Calculated properties

DFT-r2SCAN run on hexagonal Ni2Cu3Al3 (P-62m) finished: Ni 3d orbital occupancy per atom = 9.0, occupied Ni 3d band center relative to the Fermi level = -2.33 eV, Cu 3d orbital occupancy per atom = 9.7, occupied Cu 3d band center relative to the Fermi level = -3.35 eV, Al 3p orbital occupancy per atom = 2.6, occupied Al 3p band center relative to the Fermi level = -4.17 eV